formula	symmetry	theory	proportion of states on the magnetic ions at that gap's poorer edge [%]
barium nickel tantalum oxide Ba3NiTa2O9	#164	PBEsol+DMFT at 600 K	0.0